- C<sub>14</sub>H<sub>11</sub>Br<sub>2</sub>N in #4: r2SCAN+rVV10 energy separation ΔE to the next valence band 0.00 eV
- RbLaSiTe4 in P21/m: r2SCAN+rVV10 energy separation ΔE to the next valence band 0.30 eV
- C10H16N2O8Pd in P1: r2SCAN+rVV10 energy separation ΔE to the next valence band 0.17 eV
- ZnCa<sub>2</sub>BaSe<sub>4</sub> in #63: r2SCAN+rVV10 energy separation ΔE to the next valence band 0.01 eV
- Sr<sub>8</sub>ON<sub>4</sub> in #216: r2SCAN+rVV10 energy separation ΔE to the next valence band 1.04 eV
- MoCaN<sub>3</sub> in #12: r²SCAN energy separation ΔE to the next valence band 0.24 eV
- RbH<sub>2</sub>I<sub>3</sub>O<sub>9</sub> in #1: r²SCAN energy separation ΔE to the next valence band 0.06 eV
- Au<sub>2</sub>ZnBr<sub>4</sub> in #121: r2SCAN+rVV10 energy separation ΔE to the next valence band 0.00 eV
- CuAcCe<sub>2</sub>N<sub>4</sub> in #63: r²SCAN energy separation ΔE to the next valence band 0.00 eV
- Nd<sub>4</sub>Ge<sub>3</sub>S<sub>12</sub> in #161: r²SCAN energy separation ΔE to the next valence band 0.00 eV
- AlKRb<sub>2</sub>As<sub>2</sub> in #72: r2SCAN+rVV10 energy separation ΔE to the next valence band 0.29 eV
- HfZnLi<sub>2</sub>O<sub>4</sub> in #119: r²SCAN energy separation ΔE to the next valence band 0.84 eV
- ordered Ba<sub>0.25</sub>Sr<sub>0.75</sub>F<sub>2</sub> in #221: r²SCAN energy separation ΔE to the next valence band 0.17 eV
- Au<sub>3</sub>Cs<sub>3</sub>As<sub>2</sub> in #166: r2SCAN+rVV10 energy separation ΔE to the next valence band 0.11 eV
- Na4HgBr4 in I4/m: r2SCAN+rVV10 energy separation ΔE to the next valence band 0.21 eV
- MgTlRb<sub>2</sub>F<sub>5</sub> in #71: r²SCAN energy separation ΔE to the next valence band 0.95 eV
- C<sub>16</sub>H<sub>13</sub>NO<sub>5</sub>S<sub>2</sub>Se in #4: r2SCAN+rVV10 energy separation ΔE to the next valence band 0.00 eV
- SrCaBiI in R-3m: r2SCAN+rVV10 energy separation ΔE to the next valence band 0.00 eV
- C<sub>13</sub>H<sub>17</sub>N<sub>7</sub>O in #2: r2SCAN+rVV10 energy separation ΔE to the next valence band 0.01 eV
- C12H8CdN8 in C2/c: r2SCAN+rVV10 energy separation ΔE to the next valence band 0.21 eV
- Li2GeV2SiO10 in Pm: r²SCAN energy separation ΔE to the next valence band 0.48 eV
- UNa<sub>2</sub>O<sub>2</sub>Se<sub>2</sub> in #12: r²SCAN energy separation ΔE to the next valence band 0.42 eV
- YAsO<sub>3</sub> in #11: r²SCAN energy separation ΔE to the next valence band 0.00 eV
- C<sub>9</sub>H<sub>15</sub>F<sub>3</sub>O<sub>3</sub> in #173: r2SCAN+rVV10 energy separation ΔE to the next valence band 0.00 eV
- Sr<sub>2</sub>GeCl<sub>6</sub> in #14: r2SCAN+rVV10 energy separation ΔE to the next valence band 0.00 eV
- Zr3Sn2S8 in C2/m: r2SCAN+rVV10 energy separation ΔE to the next valence band 0.84 eV
- Na3Sc3HfO8 in R-3m: r²SCAN energy separation ΔE to the next valence band 0.00 eV
- Li<sub>2</sub>KBN<sub>2</sub> in #139: r²SCAN energy separation ΔE to the next valence band 0.00 eV
- NbCoSr<sub>4</sub>O<sub>8</sub> in #65: r2SCAN+U energy separation ΔE to the next valence band 0.03 eV
- AgAlP2S6 in Fdd2: r²SCAN energy separation ΔE to the next valence band 0.00 eV
- anhydrite III (CaSO<sub>4</sub>) in #180: r²SCAN energy separation ΔE to the next valence band 0.13 eV
- C<sub>32</sub>H<sub>32</sub>N<sub>2</sub> in #2: r2SCAN+rVV10 energy separation ΔE to the next valence band 0.89 eV